PET-OMat-S+D3(BJ) (machine-learned potential) gives MnTe2Zn [Cm] an elastic Debye temperature of 163.7 K.
r2SCAN gives Al3AsP2 [Imm2] a hole mass (harmonic mean over directions) of 0.334 m_e.
PBEsol gives PbTiO3 [P4mm] an energy relative to the Pm-3m structure of -14.04 meV/atom.
mBJ predicts that ordered Hf0.25Zr0.75O2 [Amm2] has a theoretical band gap of 5.11 eV.